Calculations on orthorhombic lanthanum aluminum arsenide (LaAl₂As₃) in Cmc2₁ with DFT-r2SCAN yield a heat of formation of -0.85 eV per atom.

With DFT-r2SCAN, we obtain for hexagonal manganese molybdenum nitride (Mn₄MoN₅) in P6₃/mmc a heat of formation of -0.60 eV per atom.